First-principles data

o-Hf₀.₅Zr₀.₅O₂ (Pca2₁, polar), film orientation (111), biaxial strain +2%, one Hf₁₆Zr₁₆O₆₄ SQS, switching path: uniform, via Pbcm, oxygen through the cation planes by HSE06 on r²SCAN+rVV10 geometries (remark: not checked against measurements) -> energy barrier for polarization reversal 197.1 meV per formula unit
Ca-Ta co-doped wurtzite AlN with 25% Ca and 12.5% Ta on the cation sites, zero stress, single Al₃₀Ca₁₂Ta₆N₄₈ SQS, homogeneous polarization switching via the nonpolar h-BN-like phase by LDA (remark: not checked against measurements) -> energy barrier for polarization reversal 111.9 meV per formula unit, energy offset of the reversed-polarization state from the starting state, without dopant migration 20.9 meV per formula unit, half of the polarisation reversal 2P_s along the c-axis 113.9 μC/cm²
Gd–Ge co-doped polar o-phase HfO₂ (Pca2_1) with Gd on 12.5% and Ge on 6.25% of cation sites, compensated by vacancies on 3.12% of O sites, no applied stress, one quasirandom Hf₂₆Gd₄Ge₂O₆₂ supercell, single-domain homogeneous reversal, Pbcm-mediated, O crossing from one side of the cation planes to the other by LDA (remark: not checked against measurements; includes an atom's hop to another site) -> energy barrier for polarization reversal 168.9 meV per formula unit, energy offset of the reversed-polarization state from the starting state, without dopant migration 11.5 meV per formula unit, half of the polarisation reversal 2P_s along the c-axis 75.3 μC/cm²
polar Pca2₁ phase of HfO₂ with 3.12 cat.% Sr and compensating vacancies on 1.56% of O sites, (001) film, +1% biaxial strain, one Hf₃₁SrO₆₃ SQS, lowest-barrier unconstrained switching path found, 32 f.u. by r2SCAN (remark: not checked against measurements) -> energy barrier for polarization reversal 20.8 meV per formula unit